Computed values

dimerized Si(100) (2×1) with a monolayer of Cl, one on each dimer atom, surface Si atom (bonded to 2 Si, and to 2 O of the adsorbate; 1.1 Å below the adsorbate-free surface's top heavy atom) beside intact adsorbed RuO4, coverage 0.85 × 10¹⁴ cm⁻² by HSE06 ΔSCF on r²SCAN+rVV10 geometries (remark: its lab check passed, but had no case like this; at best metastable, as a reacted form is lower; a bond of the surface opens) → BE(Si 2p3/2) relative to E_vac of the surface prior to adsorption (single-line experimental calibration) 106.48 eV, binding energy offset of the silicon 2p3/2 photoemission peak from the substrate's own peak 1.41 eV
Si0.5Ge0.5(100)-(2×1), with one H on each dimer atom, surface Si atom (bonded to Si and 2 Ge, and to O of the adsorbate; level with the adsorbate-free surface's top heavy atom) beside reacted benzaldehyde (turned into C7H7O (with H from the slab, on Si)), coverage 0.82 per nm² by r²SCAN ΔSCF on r²SCAN+rVV10 geometries (remark: its lab check passed, but had no case like this; one random arrangement of the alloy; other products may be lower) → BE(Si 2p3/2) relative to E_vac of the surface prior to adsorption (single-line experimental calibration) 104.79 eV, binding energy offset of the silicon 2p3/2 photoemission peak from the substrate's own peak 0.84 eV, Si 2p3/2 CLS in the initial-state approximation, relative to the substrate peak 0.51 eV, final-state component of the Si 2p3/2 CLS (referenced to the substrate line) 0.33 eV
(101)-oriented α-cristobalite SiO2 with a single-silanol surface concentration of 4.9 × 10¹⁴ cm⁻², Si atom (in Cl2Si; bonded to 2 Cl, and to O and Si of the surface) of reacted SiCl2 (turned into Cl2HOSi (with OH from the slab, on Si)), coverage 0.61 × 10¹⁴ cm⁻² by PBEsol ΔSCF on r²SCAN+rVV10 geometries (remark: its lab check passed, but had no case like this; other products may be lower) → BE(Si 2p3/2) relative to E_vac of the surface prior to adsorption (single-line experimental calibration) 108.01 eV, binding energy offset of the silicon 2p3/2 photoemission peak from the substrate's own peak -0.40 eV
Mo(110), with half a layer of O in threefold hollows (2×1), Si atom (in C6H16NSi; bonded to 2 H and N, and to O of the surface) of reacted SiH3(NiPr2) (split into C6H16NSi (on O) and H (on Mo)), coverage 0.89 per nm² by r²SCAN ΔSCF on r²SCAN+rVV10 geometries (remark: its lab check passed, but had no case like this; other products may be lower) → E_B(Si 2p3/2) (E_F = 0, calibrated to one experimental line) 101.28 eV
non-crystalline Al2O3 carrying 7.2 OH per nm² of surface, Si atom (bonded to 3 Cl and Si, and to O of the surface) of intact adsorbed Si2Cl6, coverage 0.90 × 10¹⁴ cm⁻² by PBEsol ΔSCF on r²SCAN+rVV10 geometries (remark: its lab check passed, but had no case like this; one small patch, and a learned potential made the glass; the surface is metastable, as it has a lower form; a bond of the surface opens) → BE(Si 2p3/2) relative to E_vac of the surface prior to adsorption (single-line experimental calibration) 107.69 eV
clean CoSi2(111) with the surface stacking sequence Si/Co/Si, surface Si atom (bonded to 3 Co and 2 Si, and to Cl of the adsorbate; level with the adsorbate-free surface's top heavy atom) beside reacted Cl2 (split into 2 × Cl (on Co and Si)), coverage 0.91 × 10¹⁴ cm⁻² by RPBE ΔSCF on r²SCAN+rVV10 geometries (remark: its lab check passed, but had no case like this; other products may be lower) → E_B(Si 2p3/2) (E_F = 0, calibrated to one experimental line) 99.52 eV, binding energy offset of the silicon 2p3/2 photoemission peak from the substrate's own peak 0.03 eV
clean (0001) surface of ruthenium, Si atom (in C2H6ClSi; bonded to 2 C and Cl, and to 2 Ru of the surface) of reacted SiMe2Cl2 (split into C2H6ClSi (on Ru) and Cl (on Ru)), coverage 0.99 × 10¹⁴ cm⁻² by PBEsol ΔSCF on r²SCAN+rVV10 geometries (remark: its lab check passed, but had no case like this; other products may be lower) → E_B(Si 2p3/2) (E_F = 0, calibrated to one experimental line) 100.19 eV
pristine AlN(10-10), Si atom (in C4H12NSi; bonded to 2 C and N, and to N of the surface) of reacted SiMe3(NMe2) (split into C4H12NSi (on Al and N) and CH3 (on Al)), coverage 1.08 × 10¹⁴ cm⁻² by HSE06 ΔSCF on r²SCAN+rVV10 geometries (remark: its lab check passed, but had no case like this; other products may be lower) → BE(Si 2p3/2) relative to E_vac of the surface prior to adsorption (single-line experimental calibration) 106.31 eV